Within transition-state theory on r²SCAN+rVV10, one Cl2 molecule in phosphorus-doped oxide (PSG) with 1 P per 8 Si (Si32P4O74 cell) (at one cell's bottleneck, centred 2.1 Å from the nearest atom of the undisturbed glass, closest contact Cl to O 2.73 Å) (remark: not checked against measurements; the glass is a bond-switching model; what the saddle joins is unconfirmed; the top is approximate, as no saddle converged; uncertain by an order of magnitude or more; a real film may be far more permeable) is found to have a log10 of the permeability in mol/(m s Pa) (that cell's, dilute gas, 25 °C) of -35.7, a log10 of the permeability in mol/(m s Pa) (that cell's, dilute gas, 200 °C) of -28.5, a log10 of the permeability in mol/(m s Pa) (that cell's, dilute gas, 400 °C) of -24.7 and a log10 of the permeability in mol/(m s Pa) (that cell's, dilute gas, 900 °C) of -20.8.
The reaction [C6H6N]* + MoO2Cl2 → Cl* + [C6H6N]MoO2Cl at a full inhibitor layer of aniline (bound by aniline + OH* → C6H6N* + H2O; 4.5 per nm²) on amorphous Al2O3 with 7.2×10¹⁴ OH/cm² (1.11 nm² cell, gas at 10 Pa) was studied in transition-state theory on optB88-vdW//r²SCAN+rVV10 (remark: not checked against measurements; from a constrained structure, not a true saddle; one patch of a glass that a learned potential made; the constraint may raise the top; the slab has a lower form; with estimated vibrations), where its Arrhenius activation energy of the reaction from the adsorbed state (400 °C) equals 1.47 eV, its log10 of the rate constant of the reaction from the adsorbed state in s⁻¹ (400 °C) equals 1.3 and its log10 of the reaction probability per collision (400 °C) equals -13.3.
Within LAK on r²SCAN geometries, a Ga atom (neighbours O at 1.83, 1.86 and 1.86 Å; nearest metal In at 2.98 Å; 1.68 Å from the defect) at an O vacancy (charge +1; the missing O was bonded to 1 In and 2 Ga; nearest metals Ga at 1.7 Å, In at 1.8 Å, Ga at 2.8 Å, Zn at 3.3 Å and Ga at 3.4 Å) in a-In–Ga–Zn–O with cation ratio In:Ga:Zn = 1:2:1 (remark: a learned potential made the glass; this form is never the stable one in HSE06) is found to have a net s spin on the atom (in its PAW sphere) of 0.062 electrons, a net p spin on the atom (in its PAW sphere) of 0.082 electrons and a net d spin on the atom (in its PAW sphere) of 0.010 electrons.
The reaction Hf(NMe2)4 → C8H23HfN4* + H* (by C-H scission, on the surface's metal atoms; Hf(NMe2)4 = tetrakis(dimethylamido)hafnium) at a full inhibitor layer of acetic acid (bound by AcOH → C2H3O2* + ½ H2; 5.6 per nm²) on bare (100) face of TiN (1.78 nm² cell, gas at 10 Pa) was studied in transition-state theory on r²SCAN+rVV10 (remark: not checked against measurements; from a constrained structure, not a true saddle; its electronic state is in doubt; the final products' energy is unknown; with estimated vibrations), where its log10 of the net rate per site in s⁻¹, ignoring competing reactions (150 °C) equals -37.1, its log10 of the net rate per site in s⁻¹, ignoring competing reactions (250 °C) equals -31.4 and its log10 of the net rate per site in s⁻¹, ignoring competing reactions (350 °C) equals -27.6.